{"formula": "tetragonal Mg₂NF", "sg": "I4₁/amd", "case": "-1% equibiaxial strain in (110)", "xc": "GGA-PBEsol", "remark": "without LO-TO splitting", "highest zone-center phonon [cm⁻¹]": 579}
{"formula": "BaLaS2F", "sg": "P4/nmm", "case": "+1% biaxial strain in the (100) plane, other dimensions held", "xc": "revPBE0", "remark": "without LO-TO splitting", "highest zone-center phonon [cm⁻¹]": 368}
{"formula": "tetragonal HfAlC₂", "sg": "P4/mmm", "xc": "GGA-PBEsol", "density of states within about 0.2 eV of the Fermi level [states/eV per atom]": 0.591, "mean Fermi velocity [10⁵ m/s]": 4.445}
{"formula": "LiYTe2", "sg": "P-3m1", "xc": "r²SCAN", "formation energy [eV per atom]": -1.56}
{"formula": "hexagonal delafossite ScCuO₂", "xc": "HSE", "calculated band gap [eV]": 3.67, "observed": "ScCuO2 (phase not stated): optical gap 3.3 eV"}
{"formula": "trigonal GaSiSb", "sg": "P3̄m1", "xc": "SevenNet-l3i5 (machine-learned potential)", "lowest optical phonon at the zone centre (negative if imaginary) [cm⁻¹]": 39.54}
{"formula": "Sr2RhGa", "sg": "R3m", "xc": "r²SCAN", "resistivity from phonons at 300 K (in the basal plane) [μΩ cm]": 17.72, "resistivity from phonons at 300 K (along c) [μΩ cm]": 39.02, "electron-phonon coupling constant λ": 0.298, "electrons' mean free path at 300 K [nm]": 10.01}
{"formula": "hexagonal copper nitride", "sg": "P6₃22", "xc": "r²SCAN", "formation energy [eV per atom]": 0.39, "observed": "Cu3N (Pm-3m): formation enthalpy 17.78 kcal/mol (298 K)"}
{"formula": "CuV2O6", "sg": "P-1", "case": "+0.5% uniaxial strain along [001]", "xc": "MACE-MPA-0+D3(BJ) (machine-learned potential)", "volume [Å³ per atom]": 12.4}
{"formula": "cubic AgNiP", "sg": "F4̄3m", "xc": "PET-OMat-S (machine-learned potential)", "bulk modulus [GPa]": 118}
{"formula": "tetragonal Cs₂MnCl₄Br₂", "sg": "I4/mmm", "xc": "PBEsol+DMFT", "calculated band gap [eV]": 1.51}
{"formula": "monoclinic K₃GeSe₃", "sg": "C2/m", "xc": "GLLB-SC", "calculated smallest direct gap [eV]": 3.362}
{"formula": "CsPbBr3", "sg": "I4/mcm", "case": "+1.6% biaxial strain in the (110) plane", "xc": "DFT-LDA", "remark": "doubtful", "mean electronic relative permittivity": 4.507, "long-wavelength refractive index (mean over directions)": 2.123}
{"formula": "hexagonal IrGe₂", "sg": "P6/mmm", "xc": "HISS+SOC", "remark": "doubtful", "mean Fermi velocity [10⁵ m/s]": 6.533}
{"formula": "orthorhombic Al₂In₂AsBi₃", "sg": "Pmm2", "xc": "DFT-LDA", "elastic Debye temperature [K]": 199.2}
{"formula": "triclinic MgGa₂Se₃Te", "sg": "P1", "xc": "TASK", "electron effective mass [electron masses]": 0.33}
{"formula": "tetragonal BaHf₂As₂", "sg": "I4/mmm", "xc": "HSE", "density of states within about 0.2 eV of the Fermi level [states/eV per atom]": 0.579}
{"formula": "hexagonal HfTi₂S₃", "sg": "P6̄2c", "xc": "GGA-PBEsol", "calculated band gap [eV]": 0.00}
{"formula": "tetragonal ZnTa₂S₆", "sg": "P4₂/mnm", "xc": "GGA-PBEsol", "volume [Å³ per atom]": 19.8}
{"formula": "monoclinic In₂AlSb₃", "sg": "Cm", "xc": "r²SCAN", "highest zone-centre vibration of the computed cell [cm⁻¹]": 300.6}
{"formula": "NiRhCu8", "sg": "P2/m", "xc": "DFT-LDA", "remark": "doubtful: it includes the strain energy of another functional's geometry", "formation energy [eV per atom]": 0.02}
{"formula": "rhombohedral MgZn₄Se₂Te₃", "sg": "R3m", "xc": "GGA-PBEsol", "shear modulus (Hill average) [GPa]": 21.80, "Young's modulus (Hill average) [GPa]": 57.31, "elastic constant C11 [GPa]": 87.50, "elastic constant C12 [GPa]": 36.66, "elastic constant C13 [GPa]": 30.97}
{"formula": "rhombohedral CaNi₂Al", "sg": "R3̄m", "xc": "GGA-PBEsol", "phonon-limited resistivity at 300 K [μΩ cm]": 10.6}
{"formula": "orthorhombic La₂Sc", "sg": "Cmcm", "xc": "rev-vdW-DF2", "volume [Å³ per atom]": 33.1}
{"formula": "SrAl4S7", "sg": "C2/c", "case": "+1% uniaxial strain along [010]", "xc": "GGA-PBEsol", "calculated smallest direct gap [eV]": 2.671}
{"formula": "monoclinic La₄NiPt₃Si₄", "sg": "C2", "xc": "HSE", "density of states within about 0.4 eV of the Fermi level [states/eV per atom]": 0.510}
{"formula": "ZnSnSb2", "sg": "I-42d", "case": "+0.75% biaxial strain in the (110) plane", "xc": "HISS", "volume [Å³ per atom]": 31.5}
{"formula": "rhombohedral sodium hexabromoplatinate(IV)", "sg": "R3̄", "xc": "rVV10", "volume [Å³ per atom]": 27.8}
{"formula": "trigonal CuIr₂", "sg": "P3̄m1", "xc": "GGA-PBEsol", "volume [Å³ per atom]": 13.3}
{"formula": "Na2LiTaO4", "sg": "Cm", "xc": "r²SCAN", "highest zone-centre vibration of the computed cell [cm⁻¹]": 734.2}
{"formula": "trigonal ZrTaNb", "sg": "P3m1", "xc": "TASK", "density of states within about 0.2 eV of the Fermi level [states/eV per atom]": 1.193, "mean Fermi velocity [10⁵ m/s]": 3.277}
{"formula": "Zn4Se3Te", "sg": "R3m", "xc": "BEEF-vdW", "elastic constant C13 [GPa]": 27.31, "elastic constant C33 [GPa]": 94.94, "elastic constant C44 [GPa]": 21.22, "Poisson's ratio (Hill average)": 0.287, "longitudinal speed of sound in a polycrystal [km/s]": 4.015, "transverse speed of sound in a polycrystal [km/s]": 2.196}